clean Ni(111) single-crystal surface, ordered monolayer of the sulfonic acid C6H6O3S (R-SO3H → RSO3* + ½ H2, R = phenyl), 3.85 molecules per nm², 2 per cell / optB88-vdW on rev-vdW-DF2 geometries (remark: this kind of calculation missed its lab check; such changes were mostly too negative; noisy by about 0.05 eV) / work function difference (coated minus uncoated): -1.74 eV
bare Rh(111), ordered monolayer of the phosphonic acid C4H11O3P (R-PO(OH)2 → RPO3* + H2, R = butyl), 3.22 molecules per nm², 1 per cell / r2SCAN+rVV10 on rev-vdW-DF2 geometries (remark: this kind of calculation missed its lab check; such changes were mostly too negative) / work function difference (coated minus uncoated): -0.57 eV
clean (100) facet of MgO, ordered monolayer of the alcohol C4H10O (R-OH → RO* + H*, R = butyl, H* on a surface anion), 3.79 molecules per nm², 1 per cell / BEEF-vdW on rev-vdW-DF2 geometries (remark: this kind of calculation missed its lab check; such changes were mostly too negative; protons moved, so the layer isn't quite the equation's product) / vacuum level shift ΔE_vac on coating, excluding band bending: -0.36 eV